Relaxed structures from a DFT study of interstitial O near the interface of amorphous HfO2 on amorphous InGaZn4O7

They can include metastable forms and reference structures, such as a clean host or a free molecule. Learned potentials proposed many of the starting structures, and made any amorphous part.

A periodic cell (Ga22Hf80In22O315Zn88), relaxed in HSE06:
527
Lattice="11 11 0 -11 11 0 0 0 26.5684" pbc="T T T"
O -6.65 8.621 0.095
O 4.329 8.616 0.089
O 7.261 12.608 0.165
O -0.049 7.113 0.545
O -0.06 18.066 0.537
O 2.934 6.456 0.618
O 2.928 17.462 0.623
In 1.568 13.497 0.792
In 1.582 2.489 0.858
O -4.267 8.932 0.929
O 6.7 8.909 0.946
O -1.3 9.488 0.891
O -1.258 20.422 0.896
Zn 0.136 10.798 1.028
Zn -3.674 7.08 1.113
Zn -3.674 18.047 1.104
Zn 0.138 21.791 1.069
O -4.842 5.509 1.343
Zn 5.555 12.871 1.257
O -4.857 16.513 1.325
O 1.298 4.454 1.447
Zn 2.779 8.33 1.412
Zn -8.161 8.358 1.425
Zn -5.096 12.775 1.407
O 1.306 15.44 1.413
O 1.821 9.946 1.506
O -9.138 9.969 1.484
O -5.819 10.963 1.495
O 5.181 10.983 1.494
In -3.048 10.479 1.562
In 8.005 10.264 1.772
Zn 4.407 17.04 1.94
O 0.022 1.594 2.029
Zn 4.396 6.015 1.962
O -0.077 12.591 1.994
Zn 3.3 11.018 2.148
Zn -0.834 7.904 2.181
Zn -7.653 11.035 2.163
Zn -0.809 18.852 2.19
O -3.141 12.411 2.256
O 2.698 12.865 2.424
Zn -5.495 9.148 2.544
Zn 5.44 9.081 2.548
O -8.262 12.86 2.473
O -5.533 14.179 2.622
O -2.097 4.005 2.685
Zn -4.054 4.326 2.683
Ga -1.66 13.34 2.73
O 5.539 14.057 2.71
O -2.072 15.103 2.674
Zn -4.05 15.346 2.695
O -2.553 7.17 2.777
O -2.578 18.2 2.774
Ga -1.496 2.325 2.852
O -6.802 7.782 2.86
O 4.121 7.776 2.854
O 8.491 11.812 2.97
Zn 1.495 5.116 3.208
Zn 1.483 16.154 3.159
O 3.484 5.389 3.61
O -3.922 9.926 3.571
O 3.479 16.376 3.576
O 0.139 17.514 3.645
O 0.13 6.457 3.665
O 6.889 9.779 3.665
Zn 1.015 12.829 3.685
In 3.776 14.203 3.733
Zn 1.12 1.76 3.765
In -7.199 14.202 3.76
O -0.743 9.131 3.924
O -0.816 20.158 3.923
O -6.913 10.474 3.979
O 3.962 10.548 3.989
In -1.929 5.64 4.127
In -1.931 16.667 4.122
O 1.801 3.514 4.443
Zn -2.784 8.61 4.399
Zn 8.178 8.578 4.449
Zn -5.166 11.2 4.43
Zn 5.738 11.201 4.436
O 1.743 14.513 4.39
Zn 9.667 11.04 4.456
O -1.021 12.856 4.477
O -0.798 1.966 4.611
O -3.883 4.845 4.609
Ga 3.584 7.002 4.632
O 2.17 8.328 4.614
O -3.88 15.843 4.622
Ga 3.605 18.007 4.606
O 2.196 19.348 4.596
Zn -0.868 10.918 4.713
Ga 0.389 7.909 4.782
Ga 0.395 18.999 4.752
O -9.524 11.316 5.102
O 1.287 11.301 5.087
O -5.947 13.039 5.066
O 4.991 13.064 5.084
Ga -8.183 10.008 5.167
Ga 2.723 10.007 5.171
Zn -4.594 14.331 5.502
Zn 6.386 14.337 5.49
O -2.702 7.154 5.663
O -5.939 7.368 5.677
O 5.059 7.382 5.669
O -2.721 18.13 5.686
O -0.924 15.943 5.849
Zn 1.092 4.643 5.916
O -0.917 4.949 5.878
Zn 1.075 15.671 5.871
Zn -4.463 6.128 6.055
O -2.072 10.416 6.132
O 8.834 10.444 6.092
Zn -1.407 14.04 6.077
Zn -4.483 17.115 6.067
Zn -1.367 3.049 6.165
O 2.418 17.072 6.2
O 2.421 6.082 6.254
O -4.966 10.817 6.413
O 5.977 10.86 6.42
Ga 1.218 1.316 6.629
O 0.09 7.911 6.59
Ga 1.192 12.334 6.644
O 0.095 18.937 6.562
Zn 5.354 8.969 6.744
O -3.197 13.405 6.746
Zn -5.655 8.927 6.822
Zn -6.301 12.276 6.799
Zn 4.661 12.327 6.817
O 7.787 13.428 6.75
O -7.669 9.483 6.901
O 3.294 9.498 6.887
O 0.492 13.989 6.908
O -5.612 15.514 6.893
O 5.383 15.505 6.884
O 0.547 2.983 6.971
Ga -3.297 11.49 6.965
Ga 7.655 11.526 6.965
In -1.523 6.549 7.328
In -1.514 17.559 7.319
Zn -0.828 20.596 7.255
Zn -0.802 9.554 7.38
O -8.114 12.121 7.448
O 2.845 12.123 7.426
Zn 3.731 5.293 7.503
Zn 3.741 16.326 7.463
Zn 2.04 18.689 7.513
Zn 1.996 7.66 7.557
O 0.13 0.281 7.699
O 0.13 11.291 7.724
O -3.35 5.527 7.999
O -3.332 16.51 8.014
O -4.699 8.326 8.425
O 6.338 8.339 8.353
In -4.386 14.658 8.43
In 6.594 14.682 8.434
Ga -8.301 10.458 8.496
Ga 2.667 10.461 8.482
O -5.717 13.024 8.518
O 5.236 13.055 8.538
Zn 0.676 3.886 8.745
O -0.295 5.57 8.734
Zn 0.653 14.896 8.701
O -0.305 16.583 8.736
O -1.632 19.422 8.681
O -1.605 8.391 8.764
O 1.464 9.095 8.85
O -3.284 11.252 8.772
O 7.681 11.277 8.767
O 3.515 17.882 8.761
O 2.644 4.159 8.909
O 3.497 6.902 8.854
O 2.612 15.162 8.918
O 1.507 20.08 8.86
Zn -7.661 13.351 9.2
Zn 3.313 13.372 9.236
Ga 0.266 0.921 9.43
Zn 4.638 8.361 9.465
Ga 0.266 11.931 9.451
In -4.246 6.501 9.603
O -6.786 10.249 9.644
O 4.196 10.258 9.608
Zn -5.234 11.527 9.635
Zn 5.736 11.556 9.635
In -4.239 17.461 9.609
Zn -6.42 8.313 9.665
O -0.301 2.586 9.816
In -3.283 9.349 9.838
In 7.683 9.358 9.786
O -8.942 11.784 9.841
O -0.291 13.605 9.81
O 2.062 11.782 9.853
O -5.628 15.911 10.033
O 5.369 15.945 10.06
In -0.119 19.934 10.177
In -0.062 8.954 10.303
O -0.861 10.904 10.412
O 10.123 10.875 10.365
Zn -2.711 12.36 10.446
Zn 8.256 12.358 10.447
O -3.604 14.132 10.416
O 7.358 14.13 10.411
In 3.316 16.562 10.422
In 3.325 5.518 10.454
Ga -0.703 5.936 10.46
Ga -0.712 16.925 10.467
O 6.068 7.986 10.849
O -2.549 6.127 10.861
O -4.767 8.05 10.931
O -2.554 17.117 10.886
O -6.915 13.117 11.04
O 0.547 7.134 11.056
O -4.054 11.014 11.12
O 6.895 10.992 11.102
O 4.061 13.122 11.072
O 0.478 18.18 11.059
Zn -5.412 14.361 11.357
Zn 5.56 14.383 11.371
O -2 8.886 11.508
In -7.655 11.028 11.548
O -2.082 19.876 11.454
Zn -2.562 4.282 11.609
O -7.265 7.335 11.583
In 3.336 10.995 11.55
Zn -2.547 15.273 11.644
O -0.565 4.563 11.703
O -0.526 15.571 11.719
Zn -0.23 2.63 11.769
Zn -0.231 13.631 11.768
O 1.605 9.819 11.947
O -9.398 9.926 11.989
O 2.315 4.622 12.074
O 3.721 6.918 12.077
O 2.421 15.727 12.147
Zn 2.013 19.06 12.09
Zn 2.058 7.963 12.164
Zn 9.467 10.608 12.224
Zn -1.552 10.636 12.276
O -1.898 12.618 12.325
O 9.088 12.591 12.29
Zn -8.242 13.697 12.408
Zn 2.742 13.717 12.404
Zn -2.73 7.405 12.506
Zn -2.68 18.4 12.536
Ga -5.83 8.032 12.579
Ga 5.182 7.955 12.561
O 4.72 9.735 12.578
O -6.24 9.836 12.632
O 1.025 1.883 12.991
Zn -4.569 10.831 12.973
Zn 6.374 10.785 12.951
O 1.034 12.853 12.968
Zn 0.577 5.447 13.057
Zn 0.594 16.485 13.08
O -5.837 15.034 13.166
O 5.139 15.002 13.204
O -4.482 7.034 13.408
O 6.562 7.054 13.419
O -2.827 4.094 13.53
O 3.744 11.922 13.477
O -7.283 12.014 13.465
Zn 3.498 5.138 13.615
O -2.798 15.126 13.567
Zn -9.952 10.903 13.709
Zn 1.062 10.857 13.701
O 1.46 18.166 13.712
O 1.385 7.125 13.768
O 6.537 12.611 13.808
O -4.431 12.653 13.816
Ga 8.262 13.266 13.847
Zn 3.482 15.977 13.814
Zn -4.509 5.102 13.944
O -1.482 6.669 13.857
O -0.789 9.982 13.929
Ga -2.702 13.297 13.895
O -1.425 17.681 13.871
O -0.799 20.979 13.883
Zn -4.496 16.113 13.969
Zn -0.277 8.104 14.335
O -3.802 9.598 14.302
O 7.163 9.61 14.316
Zn -0.225 19.138 14.308
O 2.966 3.254 14.418
O 2.922 14.144 14.418
O -0.069 4.274 14.621
O -6.496 8.164 14.631
Zn -6.927 10.313 14.587
Zn 4.085 10.253 14.618
O -0.058 15.295 14.632
O 4.527 8.216 14.735
Hf 4.803 13.21 14.71
Hf -6.181 13.28 14.677
O 2.192 9.726 14.893
O -8.796 9.767 14.919
Hf 1.152 2.721 14.989
Hf 1.081 13.665 14.997
O 9.275 12.516 15.181
O -1.648 12.58 15.219
Hf -1.748 5.247 15.291
Hf -1.718 16.279 15.335
O 3.112 5.778 15.438
Hf 2.575 7.725 15.406
Hf -2.232 10.3 15.435
Hf 8.754 10.329 15.397
Hf 2.586 18.734 15.392
Hf -4.472 7.853 15.508
Hf 6.514 7.87 15.536
O 3.042 16.759 15.519
O -3.757 5.891 15.588
O 0.963 11.828 15.604
O -10.036 11.89 15.616
O -3.734 16.922 15.611
O -6.228 11.72 16.007
O -5.888 14.804 16.046
O 0.642 7.947 16.148
O -2.525 8.336 16.126
O 4.781 11.683 16.051
O 5.034 14.77 16.061
O 0.647 18.924 16.118
O -2.523 19.358 16.132
O -2.847 3.754 16.2
O -2.813 14.793 16.237
O 7.563 11.432 16.621
O -3.45 11.48 16.551
O -0.72 20.993 16.626
O -0.755 9.972 16.728
O 1.835 3.33 16.822
O 1.795 14.291 16.805
Hf 1.307 10.243 16.878
Hf -9.674 10.284 16.865
O -5.609 6.588 17
O 5.374 6.573 17.025
O -5.147 9.124 16.966
O 5.878 9.099 17.049
Hf 3.378 4.659 17.119
O -1.229 5.997 17.057
O -1.188 17.03 17.121
O -8.085 8.75 17.17
O 2.915 8.769 17.169
Hf -2.273 13.102 17.234
Hf 8.732 13.089 17.208
Hf 3.339 15.623 17.197
Hf -4.418 4.718 17.352
Hf -4.414 15.739 17.37
Hf -0.857 7.959 17.515
Hf -0.875 19.033 17.465
Hf -5.163 11.085 17.649
Hf 5.846 11.063 17.706
O -0.767 3.493 18.027
O -9.062 11.703 18.09
O 1.909 11.674 18.096
O -0.767 14.518 18.067
Hf -6.511 7.933 18.169
Hf 4.463 7.937 18.188
O -0.884 1.019 18.319
O 2.949 6.24 18.328
O -0.873 12.037 18.311
O 7.236 13.838 18.319
O -3.776 13.883 18.327
O 2.992 17.242 18.397
Hf 0.89 2.3 18.51
Hf 0.882 13.288 18.509
O -6.135 15.281 18.497
O 4.887 15.28 18.511
O 0.403 20.336 18.623
O -3.329 5.806 18.712
O 0.457 9.256 18.668
O -3.32 16.861 18.752
O -2.227 8.657 18.932
O -2.213 19.66 18.941
O -6.277 9.892 18.95
O 4.697 9.892 19.004
O -3.546 11.295 19.013
O 7.435 11.242 19.095
O 2.278 3.806 19.221
Hf -1.449 5.096 19.15
O 0.148 6.655 19.171
O -5.932 12.503 19.198
O 2.315 14.812 19.174
Hf -1.433 16.127 19.181
O 5.105 12.492 19.25
O 0.25 17.787 19.305
Hf -1.699 10.615 19.577
Hf 9.316 10.617 19.596
O -5.393 7.432 19.845
O 5.598 7.405 19.834
Hf 1.78 5.68 20.058
Hf -6.853 14.241 20.075
Hf 4.183 14.248 20.1
Hf 1.812 16.664 20.112
Hf 7.641 7.641 20.248
Hf -3.354 7.684 20.288
Hf -3.834 13.007 20.309
Hf 7.188 12.99 20.326
O -2.365 3.602 20.377
O -2.381 14.654 20.376
Hf 1.052 19.785 20.397
O 0.606 1.982 20.51
Hf 1.116 8.904 20.471
Hf -6.656 10.984 20.545
O 0.583 13.019 20.503
O 2.69 7.573 20.642
O -8.614 10.302 20.608
Hf 4.373 10.999 20.606
O -0.09 4.649 20.735
O 2.406 10.405 20.658
O -0.088 15.661 20.746
O 2.679 18.536 20.733
O -2.063 12.146 20.841
O -2.065 6.374 20.918
O 8.947 12.117 20.89
O -2.04 17.39 20.935
O -0.173 10.397 21.037
O -0.16 21.331 21.049
O -5.143 14.432 21.097
O 5.896 14.436 21.104
O 3.514 4.983 21.187
O -7.691 12.67 21.165
O 3.338 12.718 21.173
O -2.681 9.53 21.28
O 8.316 9.505 21.305
O 3.48 15.894 21.261
O -4.866 11.536 21.426
O 6.141 11.545 21.535
Hf -0.993 2.74 21.565
Hf -1.036 13.76 21.555
Hf -6.329 7.407 21.7
Hf 4.668 7.367 21.673
O 4.749 9.422 21.884
O -6.277 9.457 21.87
Hf -9.435 11.73 21.854
Hf 1.568 11.848 21.883
O -0.077 7.965 22.02
O 6.713 7.913 22.135
O -0.063 18.951 22.054
O -4.292 7.978 22.155
O 1.359 5.916 22.301
O 1.357 16.864 22.348
Hf -0.825 5.884 22.442
Hf -0.828 16.902 22.48
O -5.3 5.912 22.671
O 5.671 5.88 22.683
Hf -4.386 10.032 22.68
Hf 6.684 9.955 22.654
O -3.192 13.549 22.668
O 7.811 13.561 22.729
O 1.572 14.04 22.848
O 1.675 3.197 22.928
Hf -1.091 9.896 22.87
Hf -1.101 20.887 22.892
O -0.18 1.137 22.958
O -9.492 9.721 23.021
O 1.469 9.707 22.976
O -0.203 12.108 23.002
Hf -4.52 15.069 22.962
Hf 6.471 15.097 22.972
Hf 2.882 4.636 23.116
O -0.738 3.949 23.185
O -0.779 14.937 23.213
Hf 2.778 15.495 23.154
O -2.751 5.512 23.434
O 3.529 7.318 23.352
Hf 1.489 7.679 23.441
O -2.775 16.503 23.438
O 3.568 18.415 23.39
Hf 1.532 18.678 23.439
O -2.728 10.911 23.541
O 8.256 10.893 23.583
O -6.434 14.473 23.613
O 4.539 14.452 23.592
O 2.537 11.866 23.725
O -2.175 8.306 23.801
O -8.623 11.956 23.774
O -2.189 19.285 23.794
Hf -3.898 7.108 24.111
Hf 7.085 7.086 24.117
O -5.306 11.628 24.231
Hf 0.493 2.477 24.51
O -0.074 6.742 24.461
O -4.917 8.934 24.479
O 6.082 8.944 24.484
O 5.732 11.722 24.536
Hf 0.342 13.497 24.527
O -0.07 17.729 24.455
Hf -3.32 12.499 24.636
Hf 7.744 12.591 24.63
O 2.409 5.686 24.818
O -0.255 9.716 24.791
Hf -6.963 12.865 24.84
O 2.42 16.689 24.787
O -0.28 20.711 24.793
Zn -1.91 4.189 24.878
Hf 4.023 12.876 24.866
O 7.075 14.643 24.95
Zn -1.979 15.198 24.918
Hf -9.196 10.423 25.01
Hf 1.811 10.433 24.965
O -3.897 14.583 24.956
O -1.47 2.152 25.092
O 2.115 8.43 25.247
O -1.562 13.115 25.183
O -5.413 6.19 25.275
O 5.573 6.151 25.281
O 2.064 19.397 25.281
Hf 3.856 7.144 25.439
O 2.223 13.979 25.409
Hf -7.136 7.165 25.452
O 2.363 2.932 25.558
Hf -1.163 8.111 25.65
O -0.058 4.146 25.702
O -0.153 15.173 25.725
Hf -1.151 19.092 25.652
O -7.363 11.024 25.764
O -2.813 6.999 25.916
O 3.597 11.054 25.856
O -2.821 17.995 25.914
O 0.808 0.892 26.045
O 0.81 11.906 26.021
Hf -5.469 10.175 26.061
Hf 5.494 10.151 26.111
Zn 5.828 15.464 26.241
O -3.743 11.361 26.297
Zn -5.155 15.395 26.266
Hf 1.064 5.623 26.395
O -5.951 13.603 26.387
O 4.673 13.897 26.447
Hf 1.066 16.619 26.36
O 7.489 11.204 26.45
